Simulation summary

triclinic Br22C10 [P-1, no. 2] by r2SCAN+D3(BJ) (remark: doubtful: the cells may differ in a second way, such as a distortion that only some of them made, so their differences needn't come from the stated change) → K0 11 GPa